GeSi5C6 (P3m1), on the lattice of SnSi5C6
functional: GLLB-SC
harmonic average of the effective mass of holes over crystal directions: 0.590 m₀

ordered K0.5Na3.5B2O5 (P1)
functional: PBE
remark: doubtful
harmonic average of the effective mass of holes over crystal directions: 5.660 m₀

ScBN2 (P3m1), keeping the AlBN2 lattice
functional: LDA
remark: doubtful
harmonic average of the effective mass of holes over crystal directions: 1.137 m₀

Be2KBO3F2 (R32)
functional: PBEsol
remark: doubtful
harmonic average of the effective mass of holes over crystal directions: 2.560 m₀

MgBa2TeO6 (Fm-3m)
functional: LAK
remark: doubtful
harmonic average of the effective mass of holes over crystal directions: 1.333 m₀

cubic perovskite CsCdF3 (Pm-3m), +3% biaxial strain in the (111) plane, other dimensions held
functional: LDA
remark: doubtful
harmonic average of the effective mass of holes over crystal directions: 1.072 m₀

cubic AlF3, under biaxial strain of +2% in the (001) plane, other dimensions fixed
functional: r2SCAN
remark: doubtful
harmonic average of the effective mass of holes over crystal directions: 2.344 m₀

MoWS4, sheet, +1.5% uniaxial strain in its plane, at right angles to a shortest lattice vector
functional: GFN1-xTB (tight binding)
harmonic average of the effective mass of holes over crystal directions: 1.104 m₀
E_strain: 1.935 meV atom⁻¹
uniaxial membrane stress (negative in compression): 1.340 N/m

PtSn3S7Se (R3m)
functional: PBE
harmonic average of the effective mass of holes over crystal directions: 0.852 m₀

Hf3Si3N8 (P-6)
functional: BLYP
harmonic average of the effective mass of holes over crystal directions: 3.174 m₀

eitelite MgNa2C2O6, at 7.5 gigapascals
functional: r2SCAN
remark: doubtful
harmonic average of the effective mass of holes over crystal directions: 5.811 m₀

AlLaO3 (Imma), (001) plane strained biaxially by -3%
functional: LDA
harmonic average of the effective mass of holes over crystal directions: 0.941 m₀